Task: estimate the RPBE ΔSCF on r²SCAN+rVV10 geometries result for a surface Mo atom (bonded to 2 O and 10 Mo, and to C of the adsorbate; 1.2 Å below the adsorbate-free surface's top heavy atom; one of 2 alike) beside reacted Mo(CO)6 (split into C5MoO5 (on Mo and O) and CO (on Mo)) on Mo(110) surface with a 1/2 ML (2×1) oxygen overlayer in threefold sites (adsorption density 0.89 nm⁻²) (remark: its lab check passed, but had no case like this; other products may be lower).
Answer: core-level Mo 3d5/2 binding energy (from the Fermi level, calibrated to one measured line) 228.15 eV and core-level Mo 3d5/2 binding-energy shift (relative to the substrate's own line) 0.25 eV